DFT results

[r2SCAN, for the best-conducting or the mean polarisation] La₂N (R3̄m), wavelength: 633, thickness: 10 (remark: above a zero of ε1 at 2.80 eV that is too damped to count): energy of the lowest-lying plasmon mode for the most conducting or the mean polarization = 11.62 eV
[HSE06+D3] CuZn2GaTe4 (I-42m): volume per atom = 27 Å3/atom
[Boltzmann equation in r2SCAN+U] manganese gallate (MnGa₂O₄) (Fd3̄m) (remark: without scattering by spins): lattice thermal conductivity anisotropy κ_max/κ_min at 300 K (r2SCAN+U, BTE) = 1.00, κ_lat along the lowest-conductivity axis (T = 300 K, BTE, r²SCAN+U) = 16.05 W m⁻¹ K⁻¹, average lattice thermal conductivity at 300 K (r2SCAN+U) = 16.05 W m⁻¹ K⁻¹
[r2SCAN+U] HO₅PV (P1̄): modulus of elasticity in shear = 50 GPa, E-modulus = 126 GPa
[Boltzmann equation in r2SCAN] Bi₄MgO₉ (P2/c): r2SCAN BTE mode-averaged phonon linewidth normalized by frequency at 300 K = 10.28 %
[DFT-r2SCAN] Zr3N (P6322): formation energy per atom = -1.0 eV/atom
[DFT-r2SCAN] CdTl₈ (I4/mmm): volume per atom = 29 Å3/atom
[DFT-r2SCAN] Sc5Mo2 (C2/m): volume per atom = 21 Å3/atom